[DFT-PBEsol] magnesium-doped tetragonal Hf0.5Zr0.5O2 (space group P42/nmc) with Mg on 3.12% of its cation sites and compensating vacancies on 1.56% of its O sites, -1% biaxial strain relative to the polar phase's (001) plane, lowest-energy orientation for this phase, one Zr16Hf15MgO63 SQS cell (remark: the same calculation in r2SCAN+rVV10 missed its lab check): relative energy (polar Pca2_1 film = 0) = 35.7 meV per formula unit
[DFT-PBEsol] magnesium-doped tetragonal HfO2 (space group P42/nmc) with Mg on 3.12% of its cation sites and compensating vacancies on 1.56% of its O sites, +1% biaxial strain relative to the polar phase's (001) plane, lowest-energy orientation for this phase, one Hf31MgO63 SQS cell (remark: the same calculation in r2SCAN+rVV10 missed its lab check; the tetragonal cell is distorted, and is tetragonal only on average): relative energy (polar Pca2_1 film = 0) = 56.4 meV per formula unit
[DFT (LDA)] monoclinic (P21/c) HfO2, clamped to the polar phase's (011) plane at 0% biaxial strain, in its own lowest orientation (remark: not checked against measurements): relative energy (polar Pca2_1 film = 0) = 69.5 meV per formula unit
[DFT-PBEsol] vacancy-compensated Al-doped Pca2₁ HfO2, Al on 6.25% of cation sites and vacancies on 1.56% of O sites, +1% biaxial strain relative to the polar phase's (001) plane, lowest-energy orientation for this phase, one Hf30Al2O63 SQS cell (remark: not checked against measurements): relative energy (polar Pca2_1 film = 0) = -4.8 meV per formula unit
[DFT (r2SCAN)] Ti-substituted ZrO2 with the tetragonal P42/nmc structure and an Ti cation fraction of 6.25%, +2% biaxial strain relative to the polar phase's (111) plane, lowest-energy orientation for this phase, one Zr30Ti2O64 SQS cell (remark: the same calculation in r2SCAN+rVV10 missed its lab check): relative energy (polar Pca2_1 film = 0) = 5.2 meV per formula unit
[DFT (r2SCAN)] monoclinic (P21/c) ZrO2 with Sc on 6.25% of the cation sites and compensating vacancies on 1.56% of the O sites, clamped to the polar phase's (001) plane at -1% biaxial strain, in its own lowest orientation, one quasi-random Zr30Sc2O63 cell (remark: not checked against measurements): relative energy (polar Pca2_1 film = 0) = -40.3 meV per formula unit
[DFT-PBEsol] Ti-substituted Hf0.5Zr0.5O2 with the tetragonal P42/nmc structure and an Ti cation fraction of 6.25%, 0% biaxial strain relative to the polar phase's (111) plane, lowest-energy orientation for this phase, one Hf15Zr15Ti2O64 SQS cell (remark: the same calculation in r2SCAN+rVV10 missed its lab check): relative energy (polar Pca2_1 film = 0) = 36.3 meV per formula unit
[DFT (LDA)] vacancy-compensated Gd-doped Pca2₁ Hf0.5Zr0.5O2, Gd on 6.25% of cation sites and vacancies on 1.56% of O sites, -3% biaxial strain relative to the polar phase's (001) plane, lowest-energy orientation for this phase, one Hf15Zr15Gd2O63 SQS cell (remark: not checked against measurements): relative energy (polar Pca2_1 film = 0) = -61.7 meV per formula unit
[r2SCAN+rVV10] tetragonal (P42/nmc) HfO2 with Ce on 6.25% of the cation sites, clamped to the polar phase's (111) plane at +2% biaxial strain, in its own lowest orientation, one quasi-random Hf30Ce2O64 cell (remark: this method missed its lab check; the tetragonal cell is distorted, and is tetragonal only on average): relative energy (polar Pca2_1 film = 0) = 27.4 meV per formula unit
[DFT (LDA)] monoclinic P21/c HfO2 with 3.12% cation-site Sr doping and 1.56% of O sites vacant for charge compensation, -3% biaxial strain relative to the polar phase's (001) plane, lowest-energy orientation for this phase, one Hf31SrO63 SQS cell (remark: not checked against measurements): relative energy (polar Pca2_1 film = 0) = -24.3 meV per formula unit
[DFT-PBEsol] calcium-doped tetragonal Hf0.5Zr0.5O2 (space group P42/nmc) with Ca on 3.12% of its cation sites and compensating vacancies on 1.56% of its O sites, +2% biaxial strain relative to the polar phase's (111) plane, lowest-energy orientation for this phase, one Zr16Hf15CaO63 SQS cell (remark: the same calculation in r2SCAN+rVV10 missed its lab check; the tetragonal cell is distorted, and is tetragonal only on average): relative energy (polar Pca2_1 film = 0) = 12.8 meV per formula unit
[HSE06 on r2SCAN+rVV10 geometries] tetragonal (P42/nmc) Hf0.5Zr0.5O2 with Y on 6.25% of the cation sites and compensating vacancies on 1.56% of the O sites, clamped to the polar phase's (001) plane at +3% biaxial strain, in its own lowest orientation, one quasi-random Hf15Zr15Y2O63 cell (remark: the same calculation in r2SCAN+rVV10 missed its lab check; the tetragonal cell is distorted, and is tetragonal only on average): relative energy (polar Pca2_1 film = 0) = -17.0 meV per formula unit
[DFT (r2SCAN)] monoclinic P21/c ZrO2 with 3.12% cation-site Mg doping and 1.56% of O sites vacant for charge compensation, 0% biaxial strain relative to the polar phase's (111) plane, lowest-energy orientation for this phase, one Zr31MgO63 SQS cell (remark: not checked against measurements; the monoclinic phase is strongly distorted): relative energy (polar Pca2_1 film = 0) = 25.5 meV per formula unit
[DFT (r2SCAN)] antipolar orthorhombic (Pbca) HfO2 with Ba on 3.12% of the cation sites and compensating vacancies on 1.56% of the O sites, clamped to the polar phase's (001) plane at -2% biaxial strain, in its own lowest orientation, one quasi-random Hf31BaO63 cell (remark: not checked against measurements): relative energy (polar Pca2_1 film = 0) = -46.1 meV per formula unit
[DFT (r2SCAN)] monoclinic (P21/c) Hf0.5Zr0.5O2 with Ga on 6.25% of the cation sites and compensating vacancies on 1.56% of the O sites, clamped to the polar phase's (001) plane at -1% biaxial strain, in its own lowest orientation, one quasi-random Hf15Zr15Ga2O63 cell (remark: not checked against measurements): relative energy (polar Pca2_1 film = 0) = -38.8 meV per formula unit
[DFT-PBEsol] antipolar orthorhombic (Pbca) HfO2 doped with 6.25 cat.% Si, -3% biaxial strain relative to the polar phase's (001) plane, lowest-energy orientation for this phase, one Hf30Si2O64 SQS cell (remark: not checked against measurements): relative energy (polar Pca2_1 film = 0) = -30.9 meV per formula unit
[HSE06 on r2SCAN+rVV10 geometries] ZrO2 (Pca2₁) doped with Ge at 6.25% of the cation sublattice, +1% biaxial strain relative to the polar phase's (001) plane, lowest-energy orientation for this phase, one Zr30Ge2O64 SQS cell (remark: not checked against measurements): relative energy (polar Pca2_1 film = 0) = -4.7 meV per formula unit
[HSE06 on r2SCAN+rVV10 geometries] monoclinic P21/c HfO2 with 3.12% cation-site Ca doping and 1.56% of O sites vacant for charge compensation, +1% biaxial strain relative to the polar phase's (111) plane, lowest-energy orientation for this phase, one Hf31CaO63 SQS cell (remark: not checked against measurements): relative energy (polar Pca2_1 film = 0) = 42.6 meV per formula unit
[r2SCAN+rVV10] tetragonal (P42/nmc) Hf0.5Zr0.5O2 with Al on 6.25% of the cation sites and compensating vacancies on 1.56% of the O sites, clamped to the polar phase's (111) plane at -1% biaxial strain, in its own lowest orientation, one quasi-random Hf15Zr15Al2O63 cell (remark: this method missed its lab check; the tetragonal cell is distorted, and is tetragonal only on average): relative energy (polar Pca2_1 film = 0) = 3.5 meV per formula unit
[r2SCAN+rVV10] Hf0.5Zr0.5O2 (Pca2₁) doped with Ce at 6.25% of the cation sublattice, 0% biaxial strain relative to the polar phase's (111) plane, lowest-energy orientation for this phase, one Hf15Zr15Ce2O64 SQS cell (remark: not checked against measurements): relative energy (polar Pca2_1 film = 0) = 0.0 meV per formula unit
[DFT-PBEsol] monoclinic P21/c Hf0.5Zr0.5O2 with 6.25% cation-site La doping and 1.56% of O sites vacant for charge compensation, +1% biaxial strain relative to the polar phase's (111) plane, lowest-energy orientation for this phase, one Hf15Zr15La2O63 SQS cell (remark: not checked against measurements): relative energy (polar Pca2_1 film = 0) = 25.3 meV per formula unit
[DFT (LDA)] barium-doped ZrO2, antipolar orthorhombic phase (Pbca), 3.12% of cation sites doped, 1.56% of oxygen sites vacant as compensation, +2% biaxial strain relative to the polar phase's (001) plane, lowest-energy orientation for this phase, one Zr31BaO63 SQS cell (remark: not checked against measurements): relative energy (polar Pca2_1 film = 0) = -27.3 meV per formula unit
[r2SCAN+rVV10] antipolar o-phase of Hf0.5Zr0.5O2 with space group P 2_1/b 2_1/c 2_1/a (Pbca), +1% biaxial strain relative to the polar phase's (001) plane, lowest-energy orientation for this phase, one Hf16Zr16O64 SQS cell (remark: not checked against measurements): relative energy (polar Pca2_1 film = 0) = -19.2 meV per formula unit